Calculated properties

Task: estimate the r2SCAN-D4//ωB97X-D3(BJ) result for the gas-phase abstraction Mo((CH3)3CN)2(N(CH3)2)2 + OH → Mo(CH3C(CH2)(CH3)N)((CH3)3CN)(N(CH3)2)2 + H2O (remark: the same calculation in ωB97M-V missed its lab check on transition metals' reaction enthalpies; a species has a lower, rearranged form).
Answer: enthalpy of reaction at 298 K -70.9 kJ/mol

Q: What does PBE0-D3(BJ)//ωB97X-D3(BJ) give for the gas-phase reaction Al(CH3CH(CH3)O)(CH3)2 + B(OH)(OSiH3)2 → Al(OB(OSiH3)2)(CH3)2 + CH3CH(CH3)OH (second reactant: a molecular model of boron's hydroxyl; surface modeled: silica) (remark: not checked against measurements; the new group bends back onto the metal, which a surface may not allow)?
A: The enthalpy of reaction at 298 K is -29.0 kJ/mol.

Task: estimate the PW6B95-D3(BJ)//ωB97X-D3(BJ) result for the abstraction reaction GeH$_4$ + CF$_3$ → GeH$_3$ + CHF$_3$ in the gas phase.
Answer: enthalpy of reaction at 298 K -80.7 kJ/mol

Q: What does ωB97M-V//ωB97X-D3(BJ) give for the gas-phase reaction Hf(OH)$_3$I + H$_2$O → Hf(OH)$_4$ + HI (remark: this method missed its lab check on transition metals' reaction enthalpies)?
A: The enthalpy of reaction at 298 K is 24.2 kJ/mol, the reaction Gibbs energy Δ$_r$G at 100 °C and 1 bar is 20.0 kJ/mol, the reaction Gibbs energy Δ$_r$G at 200 °C and 1 bar is 18.9 kJ/mol, the reaction Gibbs energy Δ$_r$G at 300 °C and 1 bar is 17.7 kJ/mol and the reaction Gibbs energy Δ$_r$G at 400 °C and 1 bar is 16.3 kJ/mol.

Q: What does PBE0-D3(BJ)//ωB97X-D3(BJ) give for the gas-phase protolysis Ta((CH3)3CN)(N(CH3)2)3 + (CH3)2NNH2 → Ta(CH3N(CH3)NH)((CH3)3CN)(N(CH3)2)2 + HN(CH3)2 (remark: the same calculation in ωB97M-V missed its lab check on transition metals' reaction enthalpies)?
A: The enthalpy of reaction at 298 K is -31.6 kJ/mol.

Q: What does r2SCAN-D4//ωB97X-D3(BJ) give for the gas-phase oxidative addition Rh(C2H4)2(acac) + HBr → RhH(C2H4)2(acac)Br (acac: acetylacetonate) (remark: the same calculation in ωB97M-V missed its lab check on transition metals' reaction enthalpies)?
A: The enthalpy of reaction at 298 K is -18.4 kJ/mol.

Q: What does ωB97M-V//ωB97X-D3(BJ) give for the gas-phase reaction BBr$_2$OCH$_3$ + CH$_3$OH → BBr(OCH$_3$)$_2$ + HBr?
A: The enthalpy of reaction at 298 K is -68.2 kJ/mol, the reaction Gibbs energy Δ$_r$G at 100 °C and 1 bar is -59.6 kJ/mol, the reaction Gibbs energy Δ$_r$G at 200 °C and 1 bar is -57.2 kJ/mol, the reaction Gibbs energy Δ$_r$G at 300 °C and 1 bar is -54.9 kJ/mol and the reaction Gibbs energy Δ$_r$G at 400 °C and 1 bar is -52.6 kJ/mol.

Task: estimate the r2SCAN-D4//ωB97X-D3(BJ) result for the gas-phase protolysis WH2Cp2 + CH3SH → WH2(CH3S)Cp + CpH (remark: the same calculation in ωB97M-V missed its lab check on transition metals' reaction enthalpies).
Answer: enthalpy of reaction at 298 K 145.8 kJ/mol

Q: What does PW6B95-D3(BJ)//ωB97X-D3(BJ) give for the gas-phase protolysis Cu(acac)2 + H2O2 → Cu(acac)(OOH) + Hacac (Hacac: acetylacetone (enol), acac: acetylacetonate) (remark: the same calculation in ωB97M-V missed its lab check on transition metals' reaction enthalpies)?
A: The enthalpy of reaction at 298 K is 75.1 kJ/mol.

Q: What does PBE0-D3(BJ)//ωB97X-D3(BJ) give for the gas-phase oxygen atom transfer reaction Mo(CH$_2$CHCHCH$_2$)$_2$ + N$_2$O → MoO(CH$_2$CHCHCH$_2$)$_2$ + N$_2$ (remark: the same calculation in ωB97M-V missed its lab check on transition metals' reaction enthalpies)?
A: The enthalpy of reaction at 298 K is -371.4 kJ/mol.

Task: estimate the PW6B95-D3(BJ)//ωB97X-D3(BJ) result for the gas-phase reaction W(NH$_2$)$_3$Cl$_3$ + NH$_3$ → W(NH$_2$)$_4$Cl$_2$ + HCl (remark: the same calculation in ωB97M-V missed its lab check on transition metals' reaction enthalpies).
Answer: enthalpy of reaction at 298 K 56.1 kJ/mol

Q: What does r2SCAN-D4//ωB97X-D3(BJ) give for the gas-phase ligand exchange TiHCpCl2 + SiH4 → TiH2CpCl + SiH3Cl (remark: not checked against measurements)?
A: The enthalpy of reaction at 298 K is 115.1 kJ/mol.

Task: estimate the PBE0-D3(BJ)//ωB97X-D3(BJ) result for the gas-phase oxidative addition Rh(EtCp) + PH3 → RhH(EtCp)(PH2) (remark: the same calculation in ωB97M-V missed its lab check on transition metals' reaction enthalpies).
Answer: enthalpy of reaction at 298 K -196.3 kJ/mol

Task: estimate the PW6B95-D3(BJ)//ωB97X-D3(BJ) result for the gas-phase reaction WH$_3$(O)F + H$_2$ → WH$_4$(O) + HF (remark: the same calculation in ωB97M-V missed its lab check on transition metals' reaction enthalpies).
Answer: enthalpy of reaction at 298 K 188.0 kJ/mol

Q: What does PBE0-D3(BJ)//ωB97X-D3(BJ) give for the gas-phase reaction Mo(MeCp)(CO)2(NO) + SiH(OSiH3)3 → MoH(CO)2(NO) + Si(OSiH3)3(cyclo[C(CH3)CHCHCHCH]) (second reactant: a molecular model of a hydride; surface modeled: silica) (remark: not checked against measurements)?
A: The enthalpy of reaction at 298 K is 292.0 kJ/mol.

Q: What does PW6B95-D3(BJ)//ωB97X-D3(BJ) give for the gas-phase insertion pathway from RhH(CO)$_4$ + GeH$_2$ to Rh(GeH$_3$)(CO)$_4$ (remark: the same calculation in ωB97M-V missed its lab check on transition metals' reaction enthalpies)?
A: The enthalpy of reaction at 298 K is -207.6 kJ/mol.

Q: What does PW6B95-D3(BJ)//ωB97X-D3(BJ) give for the gas-phase abstraction Ir(Me-amd)(CO)$_2$ + OH → Ir(CH$_3$NC(CH$_2$)NCH$_3$)(CO)$_2$ + H$_2$O (Me-amd: N,N'-dimethylacetamidinate) (remark: the same calculation in ωB97M-V missed its lab check on transition metals' reaction enthalpies)?
A: The enthalpy of reaction at 298 K is -92.6 kJ/mol.

Q: What does PBE0-D3(BJ)//ωB97X-D3(BJ) give for the gas-phase protolysis MoCp2Cl2 + CH3OH → Mo(CH3O)Cp2Cl + HCl (remark: the same calculation in ωB97M-V missed its lab check on transition metals' reaction enthalpies)?
A: The enthalpy of reaction at 298 K is 68.1 kJ/mol.

Q: What does CCSD(T)//ωB97X-D3(BJ) give for the gas-phase reaction SiHCl$_3$ + CH$_3$SH → SiCl$_3$SCH$_3$ + H$_2$?
A: The enthalpy of reaction at 298 K is -49.3 kJ/mol.

Q: What does PW6B95-D3(BJ)//ωB97X-D3(BJ) give for the formation of SiHCl$_2$ and HBr from SiH$_2$Cl$_2$ and a free Br atom via gas-phase abstraction?
A: The enthalpy of reaction at 298 K is 13.7 kJ/mol.

Q: What does ωB97M-V//ωB97X-D3(BJ) give for the insertion PtCl2(CO)2(g) + SiHCl(g) → Pt(SiHCl2)Cl(CO)2(g) (remark: this method missed its lab check on transition metals' reaction enthalpies)?
A: The enthalpy of reaction at 298 K is -312.8 kJ/mol, the reaction Gibbs energy Δ$_r$G at 100 °C and 1 bar is -252.0 kJ/mol, the reaction Gibbs energy Δ$_r$G at 200 °C and 1 bar is -234.9 kJ/mol, the reaction Gibbs energy Δ$_r$G at 300 °C and 1 bar is -217.8 kJ/mol and the reaction Gibbs energy Δ$_r$G at 400 °C and 1 bar is -200.8 kJ/mol.

Task: estimate the CCSD(T)//ωB97X-D3(BJ) result for the oxidative addition reaction PtCl2(CO)2 + H2S → PtH(SH)Cl2(CO)2 in the gas phase (remark: the same calculation in ωB97M-V missed its lab check on transition metals' reaction enthalpies).
Answer: enthalpy of reaction at 298 K 95.4 kJ/mol

Q: What does PW6B95-D3(BJ)//ωB97X-D3(BJ) give for the gas-phase ligand exchange Pt(CH3)2(cod) + SiH3N(CH3)2 → Pt(N(CH3)2)(CH3)(cod) + SiH3CH3 (cod: 1,5-cyclooctadiene) (remark: not checked against measurements)?
A: The enthalpy of reaction at 298 K is 45.1 kJ/mol.

Q: What does ωB97M-V//ωB97X-D3(BJ) give for the gas-phase ligand exchange SiH2I2 + Al(N(CH3)2)3 → SiH2IN(CH3)2 + Al(N(CH3)2)2I (remark: not checked against measurements)?
A: The enthalpy of reaction at 298 K is -65.3 kJ/mol, the reaction Gibbs energy Δ$_r$G at 100 °C and 1 bar is -71.9 kJ/mol, the reaction Gibbs energy Δ$_r$G at 200 °C and 1 bar is -73.3 kJ/mol, the reaction Gibbs energy Δ$_r$G at 300 °C and 1 bar is -74.7 kJ/mol and the reaction Gibbs energy Δ$_r$G at 400 °C and 1 bar is -76.0 kJ/mol.

Task: estimate the ωB97M-V//ωB97X-D3(BJ) result for the gas-phase protolysis of the aluminum complex Al(CH$_3$CH(CH$_3$)O)(CH$_3$)F by HF to give Al(CH$_3$CH(CH$_3$)O)F$_2$ + CH$_4$.
Answer: enthalpy of reaction at 298 K -165.0 kJ/mol, reaction Gibbs energy Δ$_r$G at 100 °C and 1 bar -161.8 kJ/mol, reaction Gibbs energy Δ$_r$G at 200 °C and 1 bar -160.9 kJ/mol, reaction Gibbs energy Δ$_r$G at 300 °C and 1 bar -159.9 kJ/mol and reaction Gibbs energy Δ$_r$G at 400 °C and 1 bar -158.7 kJ/mol

Task: estimate the PW6B95-D3(BJ)//ωB97X-D3(BJ) result for the gas-phase reaction ScH$_2$Br + H$_2$ → ScH$_3$ + HBr (remark: the same calculation in ωB97M-V missed its lab check on transition metals' reaction enthalpies).
Answer: enthalpy of reaction at 298 K 223.9 kJ/mol

Task: estimate the ωB97M-V//ωB97X-D3(BJ) result for the gas-phase oxidative addition Ru(C2H5)Cp(CO) + HBr → RuH(C2H5)CpBr(CO) (remark: this method missed its lab check on transition metals' reaction enthalpies; a species has a lower, rearranged form).
Answer: enthalpy of reaction at 298 K -61.1 kJ/mol, reaction Gibbs energy Δ$_r$G at 100 °C and 1 bar -5.4 kJ/mol, reaction Gibbs energy Δ$_r$G at 200 °C and 1 bar 9.8 kJ/mol, reaction Gibbs energy Δ$_r$G at 300 °C and 1 bar 25.0 kJ/mol and reaction Gibbs energy Δ$_r$G at 400 °C and 1 bar 40.1 kJ/mol

Task: estimate the r2SCAN-D4//ωB97X-D3(BJ) result for ZnCl$_2$(g) + CH$_3$CH(CH$_3$)OH(g) → Zn(CH$_3$CH(CH$_3$)O)Cl(g) + HCl(g).
Answer: enthalpy of reaction at 298 K 79.2 kJ/mol

Task: estimate the ωB97M-V//ωB97X-D3(BJ) result for the gas-phase ligand exchange SiH2Br2 + AlH3 → SiH3Br + AlH2Br (remark: not checked against measurements).
Answer: enthalpy of reaction at 298 K -74.2 kJ/mol, reaction Gibbs energy Δ$_r$G at 100 °C and 1 bar -78.0 kJ/mol, reaction Gibbs energy Δ$_r$G at 200 °C and 1 bar -79.1 kJ/mol, reaction Gibbs energy Δ$_r$G at 300 °C and 1 bar -80.2 kJ/mol and reaction Gibbs energy Δ$_r$G at 400 °C and 1 bar -81.2 kJ/mol

Task: estimate the PBE0-D3(BJ)//ωB97X-D3(BJ) result for the gas-phase reaction Hf(CH3O)(MeCp)2(CH3) + cyclo[OSiH2OSiH2OSiH2] → Hf(OSiH2OSiH2OSiH2OCH3)(MeCp)2(CH3) (second reactant: a molecular model of a siloxane ring of three Si; surface modeled: silica) (remark: not checked against measurements).
Answer: enthalpy of reaction at 298 K -59.8 kJ/mol

Q: What does r2SCAN-D4//ωB97X-D3(BJ) give for the gas-phase reaction AlH(CH$_3$)$_2$ + H$_2$ → AlH$_2$(CH$_3$) + CH$_4$?
A: The enthalpy of reaction at 298 K is -9.7 kJ/mol.

Task: estimate the PBE0-D3(BJ)//ωB97X-D3(BJ) result for the gas-phase oxidative addition Ru(dmbd)(CO)2 + GeH4 → RuH(GeH3)(dmbd)(CO)2 (dmbd: 2,3-dimethylbutadiene) (remark: the same calculation in ωB97M-V missed its lab check on transition metals' reaction enthalpies; the bond is only partly broken in the product).
Answer: enthalpy of reaction at 298 K -110.3 kJ/mol